Simulation summary

We ran LDA on NiPt3Cu12 (Im-3m) (remark: doubtful: it includes the strain energy of another functional's geometry) and found that its energy of mixing from PtCu3 and NiCu3 in the Pm-3m structure is 8.806 meV/atom.